compound, symmetry, system, functional, result
Ra₃BaF₈, "Pm3̄m, #221", -, HSE06, computed electronic band gap 7.99 eV
Nb₃Ti, "Immm, #71", -, LDA, average volume per atom 16.7 Å³/atom
GaZnHfMg, "Pmmm, #47", "under biaxial strain of +2.25% in the (010) plane, other dimensions fixed", HSE06, lowest zone-centre optic mode frequency (negative when imaginary) 115.2 cm⁻¹
Ti₂Ge, "I4/mcm, #140", -, PET-MAD-S 1.6 (machine-learned potential), average volume per atom 16.2 Å³/atom
RbReCl6, R-3, -, r²SCAN+D3(BJ)-ATM, average volume per atom 26.2 Å³/atom
Rb₂ClBr, "P4/mmm, #123", -, r²SCANh, average volume per atom 38.9 Å³/atom
In₂CaO₄, "Cmcm, #63", +1% isotropic strain within the (100) plane, SevenNet-l3i5+D3(BJ) (machine-learned potential), lowest zone-centre optic mode frequency (negative when imaginary) 49.38 cm⁻¹
Al₂BeTe₃Se, "P1, #1", uniaxially strained by -3% along [100], LDA, computed smallest valence-to-conduction band gap at the same k-point 1.426 eV